First-principles data

Ir (I4/mmm), Nb_Ir, 1 in 36; r2SCAN+SOC; density of states within about 0.4 eV of the Fermi level 0.882 states/eV per atom
ZnCrNiO4 (Imma), S substituting for O (next to 1 Cr, 2 Ni and 1 Zn), 1 in 16; r²SCAN; lattice constant a 5.862 Å; lattice constant b 5.897 Å; lattice constant c 8.440 Å; mean distance from the doped site to its 4 nearest neighbours 2.205 Å; change in volume per atom 3.619 %
Sn2InAg5Au4 (P3m1), Sn_In×, 48-atom cell; r²SCAN; mean outward shift of the defect site's first shell of neighbours 0.020 Å; largest shift of a host atom 0.045 Å
Rh3ZrGe2(10-10) slab (P6_3/mmc), 3.7 Å film; vdW-DF3-opt1; computed band gap 0.00 eV
Ti2C (I41/amd), Au substituting for Ti, 1 in 16; HSE; substitution energy 3.08 eV
IrMgGe(001) slab (P4/nmm), 12.3 Å film; r²SCAN; work function 3.27 eV
Sc4CNSe2 (P2/m), V_C×, 32-atom cell, from the pure elements; r2SCAN+SOC (remark: doubtful: it includes the strain energy of another functional's geometry); formation energy 2.54 eV
CoGa2 (Cmcm), (001) surface, 22.4 Å film; HSE; computed band gap 0.00 eV
V2Ta Laves phase (Fd-3m), Ca_Ta, 1 in 8; r²SCAN; density of states within about 0.4 eV of the Fermi level 1.292 states/eV per atom
TiNb3Hf3C7 (Cm), V_C× (site 2 of 7), 42-atom cell; r²SCAN; density of states within about 0.4 eV of the Fermi level 0.230 states/eV per atom
MnPdCaGe2(100) slab (I-4m2), 6.2 Å film; HSE; magnetic moment 0.81 μB/atom
Rh2CeGe2(100) slab (I4/mmm), 8.2 Å film; HISS (remark: doubtful); work function 4.03 eV
Al9Y2La (C2/m), V_Al× (site 3 of 3), 36-atom cell; GGA-PBEsol; density of states within about 0.4 eV of the Fermi level 0.505 states/eV per atom
ZrO2 (C2/m), (110) surface, 9.0 Å film; r²SCAN; electron affinity 2.68 eV [lab value: ZrO2 (phase not stated): electron affinity 2.07 eV]
NiSe (P-3m1), neutral Ni vacancy, 36-atom cell; MS1; density of states within about 0.4 eV of the Fermi level 0.822 states/eV per atom
Sn4Zn2Sr3, slab cut parallel to the (110) plane, about 9 Å thick (on the ordered crystal's own axes), with Si for the outermost Sn; r²SCAN; density of states within about 0.2 eV of the Fermi level 0.366 states/eV per atom
Zn8Ta(100) slab (I4/mmm), 16.3 Å film; HSE (remark: doubtful: it includes the strain energy of another functional's geometry); surface energy 0.80 J/m2
Al6AuBa (P4/mmm), V_Al× (5-fold site), 32-atom cell; r²SCAN; density of states within about 0.4 eV of the Fermi level 0.267 states/eV per atom
Rh4LiSn7 (C2/m), close pair; HSE (remark: doubtful: it includes the strain energy of another functional's geometry); interaction energy of the pair (negative for attraction) 0.222 eV
rutile HfO2(001) slab (P4_2/mnm), 6.4 Å film; GGA-PBEsol; electron affinity 2.25 eV [lab value: HfO2 (phase not stated): electron affinity 2.5 eV]
Sc6Se5 (C2/m); GGA-PBEsol; volume 20.7 Å³/atom
Ir2Ba2S3O (Pm); GGA-PBEsol (remark: doubtful: the cell and its end members may not have kept one structure); energy of mixing from BaIrO2 and BaIrS2 in the Cmcm structure 65.14 meV/atom
Pt3SnS8 (P2/m), two-dimensional crystal, 1 layer; r2SCAN+D3(BJ); formation energy -0.47 eV/atom
CrRbC2O6 (R-3); HSE; lattice constant a 4.799 Å; lattice constant c 19.38 Å
CaPtAl4 (Cmcm); r²SCAN; computed band gap 0.00 eV
Ta2PbCdO7 (Imma); HSE; formation energy -2.37 eV/atom
AlV3Zr2 (R-3m), v_V×, 24-atom cell; GGA-PBEsol; density of states within about 0.4 eV of the Fermi level 1.353 states/eV per atom
Mo5Ta3(100) slab (I4/mmm), 9.0 Å film; SevenNet-0 (machine-learned potential); surface energy 2.47 J/m2
Al9Ag2Ti (P4/mmm), Zn_Ag, 1 in 8; GGA-PBEsol; density of states within about 0.4 eV of the Fermi level 0.407 states/eV per atom
MgMnTeO6 (P312), neutral Te interstitial, 27-atom cell; DFT-LDA (remark: not the ground state); net spin moment of the cell 7 μB; largest spin moment on one atom 2.365 μB
Cd2GeSe4 (I-42m); r2SCAN+rVV10 (remark: doubtful: it includes the strain energy of another functional's geometry); formation energy -0.53 eV/atom
VO(11-20) slab (R-3m), 9.2 Å film; GGA-PBEsol (remark: doubtful); surface energy 1.59 J/m2